First-principles data

| crystal | symmetry | method | lowest optical phonon at the zone centre (negative if imaginary) [cm⁻¹] |
|---|---|---|---|
| Be3Cu | C2/m | PET-OMAD-S (machine-learned potential) | 134.5 |
| RuNiAgAl2 | I4mm | DFT-PBEsol | 110.3 |
| CoFe<sub>2</sub>Mn<sub>2</sub> | C2/m | PET-OMat-S (machine-learned potential) | 144.6 |
| Al<sub>5</sub>Ni | P2/m | DFT-PBEsol | 97.68 |
| ordered InTe<sub>0.5</sub>Se<sub>0.5</sub> | R3m | PBE+D4 | 35.26 |